Calculated properties

| crystal | symmetry | functional | resistivity × MFP, worst axis [×10⁻¹⁶ Ω m²] |
|---|---|---|---|
| SrPd2Al | R-3m | r2SCAN meta-GGA | 39.7 |